Nb5 Te4(110) surface (I4/m) by r²SCAN+rVV10 -> E_vac − EF 3.90 eV
Cu1 Sc1(102) surface (Pnma) by r²SCAN -> E_vac − EF 3.48 eV
Pd3Ag4 (Immm), (015) surface by r²SCAN -> E_vac − EF 4.67 eV
Br2 Ca6 Co6 I1(0001) surface (P-6m2) by r²SCAN -> E_vac − EF 4.02 eV
C2 U1 V1(103) surface (Pnma) by r²SCAN -> E_vac − EF 3.64 eV
Fe2 Ga3 Mn4(109) surface (I4/mmm) by r²SCAN -> E_vac − EF 4.50 eV
Al3 Ta1 Zr4(301) surface (I4/mcm) by r²SCAN -> E_vac − EF 3.79 eV
Al2 Mo3 Nb3(01-12) surface (R32) by r²SCAN -> E_vac − EF 4.39 eV
C1 N2 V6(0001) surface (P-31m) by r²SCAN -> E_vac − EF 4.78 eV
gamma-trititanium pentoxide(001) surface by r²SCAN+rVV10 -> E_vac − EF 3.85 eV
Dy1 In1 Pt2(10-13) surface (P63/mmc) by GGA-PBEsol -> E_vac − EF 3.92 eV
Ni3 O8(01-12) surface (R-3) by r²SCAN -> E_vac − EF 6.22 eV